According to r²SCAN-D4/SMD//B3LYP-D4 with no outer waters, the aqueous conversion of [Cd(C2H7NO)(H2O)4]²⁺ (octahedral, singlet, ligand bound by 1 alcohol OH and 1 amine N, protonated at coordinated alcohol O) to [Cd(C2H7NO)(H2O)3]²⁺ (trigonal bipyramidal, singlet, ligand bound by 1 alcohol OH and 1 amine N, protonated at coordinated alcohol O) (balanced by liquid water; ligand, in any protonation state: ethanolamine) (remark: not checked against measurements) has a standard Gibbs energy change at 25 °C of 14.1 kJ/mol.

According to PBE0-D3(BJ)/SMD//B3LYP-D4 with no outer waters, the aqueous conversion of [Ti(C7H5O2)(OH)3(H2O)2] (distorted octahedral, singlet, ligand bound by 1 carboxyl O) to [Ti(C7H5O2)(OH)3] (trigonal bipyramidal, singlet, ligand bound by 2 carboxyl O) (balanced by liquid water; ligand, in any protonation state: benzoate) (remark: not checked against measurements) has a standard Gibbs energy change at 25 °C of -4.3 kJ/mol.

According to PBE0-D3(BJ)/SMD//B3LYP-D4 with no outer waters, the aqueous conversion of [Fe(NH3)2(H2O)4]²⁺ (octahedral, quintet) to [Fe(NH3)2(H2O)3]²⁺ (trigonal bipyramidal, quintet) (balanced by liquid water) (remark: not checked against measurements) has a standard Gibbs energy change at 25 °C of 4.2 kJ/mol.

According to r²SCAN-D4/SMD//B3LYP-D4 with no outer waters, the aqueous conversion of [TiOF2(OH)2]²⁻ (distorted square pyramidal, singlet) to [TiF2(OH)4]²⁻ (octahedral, singlet) (balanced by liquid water) (remark: not checked against measurements) has a standard Gibbs energy change at 25 °C of 13.3 kJ/mol.

According to LC-ωPBE-D3(BJ)/SMD//B3LYP-D4 with no outer waters, the aqueous conversion of [Co(C2H4NO2)(H2O)4]⁺ (octahedral, quartet, ligand bound by 1 O on N and 1 carbonyl O, protonated at amide N) to [Co(C2H4NO2)(H2O)3]⁺ (trigonal bipyramidal, quartet, ligand bound by 1 O on N and 1 carbonyl O, protonated at amide N) (balanced by liquid water; ligand, in any protonation state: acetohydroxamate) (remark: not checked against measurements) has a standard Gibbs energy change at 25 °C of 3.3 kJ/mol.

At the PBE0-D3(BJ)/SMD//B3LYP-D4 with no outer waters level, the aqueous conversion of [Zn(HO2)(OH)(H2O)3] (distorted trigonal bipyramidal, singlet, ligand bound by 1 O, protonated at O) to [Zn(H2O2)(OH)2(H2O)] (tetrahedral, singlet, ligand bound by 1 OH, protonated at O and coordinated O) (balanced by liquid water; ligand, in any protonation state: peroxide) (remark: not checked against measurements) shows a standard Gibbs energy change at 25 °C of -1.4 kJ/mol.

At the LC-ωPBE-D3(BJ)/SMD//B3LYP-D4 with no outer waters level, the aqueous conversion of [WO2F3(H2O)]⁻ (distorted octahedral, singlet) to [WO2F3]⁻ (trigonal bipyramidal, singlet) (balanced by liquid water) (remark: not checked against measurements) shows a standard Gibbs energy change at 25 °C of 1.0 kJ/mol.

According to LC-ωPBE-D3(BJ)/SMD//B3LYP-D4 with no outer waters, the aqueous conversion of [WO2Cl(OH)2(H2O)]⁻ (distorted octahedral, singlet) to [WO2Cl(OH)2]⁻ (square pyramidal, singlet) (balanced by liquid water) (remark: not checked against measurements) has a standard Gibbs energy change at 25 °C of -0.6 kJ/mol.

At the LC-ωPBE-D3(BJ)/SMD//B3LYP-D4 with no outer waters level, the aqueous conversion of [Ag(SO4)(H2O)3]⁻ (distorted tetrahedral, singlet, ligand bound by 1 sulfuryl O) to [Ag(SO4)(H2O)]⁻ (linear, singlet, ligand bound by 1 sulfuryl O) (balanced by liquid water; ligand, in any protonation state: sulfate) (remark: not checked against measurements; a structure keeps a stray imaginary mode) shows a standard Gibbs energy change at 25 °C of -7.7 kJ/mol.

At the LC-ωPBE-D3(BJ)/SMD//B3LYP-D4 with no outer waters level, the aqueous conversion of [FeCl(OH)(H2O)4]⁺ (octahedral, sextet) to [FeCl(OH)(H2O)3]⁺ (trigonal bipyramidal, sextet) (balanced by liquid water) (remark: not checked against measurements) shows a standard Gibbs energy change at 25 °C of 6.2 kJ/mol.

At the ωB97M-V/SMD//B3LYP-D4 with no outer waters level, the aqueous conversion of [VCl(OH)(H2O)4]⁺ (octahedral, triplet) to [VCl(OH)(H2O)3]⁺ (trigonal bipyramidal, triplet) (balanced by liquid water) (remark: not checked against measurements) shows a standard Gibbs energy change at 25 °C of 23.4 kJ/mol.

At the ωB97M-V/SMD//B3LYP-D4 with no outer waters level, the aqueous conversion of [Cu(C7H6N2)(OH)(H2O)4]⁺ (octahedral, doublet, ligand bound by 1 ring N, protonated at ring N) to [Cu(C7H6N2)(OH)(H2O)3]⁺ (square pyramidal, doublet, ligand bound by 1 ring N, protonated at ring N) (balanced by liquid water; ligand, in any protonation state: benzimidazole) (remark: not checked against measurements) shows a standard Gibbs energy change at 25 °C of -3.0 kJ/mol.

At the ωB97M-V/SMD//B3LYP-D4 with 12 explicit outer waters and a learned potential's vibrations level, the aqueous conversion of [Ta(C2H4O2)(OH)3(H2O)] (octahedral, singlet, ligand bound by 2 alcohol O) to [Ta(C2H5O2)(OH)4(H2O)] (octahedral, singlet, ligand bound by 1 alcohol O, protonated at alcohol O) (balanced by liquid water; ligand, in any protonation state: ethylene glycol) (remark: not checked against measurements; unsure by about 10 kJ/mol) shows a standard Gibbs energy change at 25 °C of 10.0 kJ/mol.

At the ωB97M-V/SMD//B3LYP-D4 with 12 explicit outer waters and a learned potential's vibrations level, the aqueous conversion of [Sb(OH)2(H2O)2]⁺ (seesaw, singlet) to [Sb(OH)2(H2O)3]⁺ (square pyramidal, singlet) (balanced by liquid water) (remark: not checked against measurements; unsure by about 10 kJ/mol) shows a standard Gibbs energy change at 25 °C of 14.0 kJ/mol.

At the r²SCAN-D4/SMD//B3LYP-D4 with no outer waters level, the aqueous conversion of [Ga(C4H4O5)(H2O)3]⁺ (octahedral, singlet, ligand bound by 1 alcohol OH and 2 carboxyl O, protonated at coordinated alcohol O) to [Ga(C4H4O5)(H2O)4]⁺ (octahedral, singlet, ligand bound by 1 alcohol O and 1 carboxyl O, protonated at carboxyl O) (balanced by liquid water; ligand, in any protonation state: L-malate) (remark: not checked against measurements) shows a standard Gibbs energy change at 25 °C of 0.2 kJ/mol.

According to ωB97M-V/SMD//B3LYP-D4 with 12 explicit outer waters and a learned potential's vibrations, the aqueous conversion of [Hf(SO4)(H2O)7]²⁺ (square antiprismatic, singlet, ligand bound by 1 sulfuryl O) to [Hf(SO4)(H2O)6]²⁺ (dodecahedral, singlet, ligand bound by 2 sulfuryl O) (balanced by liquid water; ligand, in any protonation state: sulfate) (remark: not checked against measurements; unsure by about 10 kJ/mol) has a standard Gibbs energy change at 25 °C of 3.0 kJ/mol.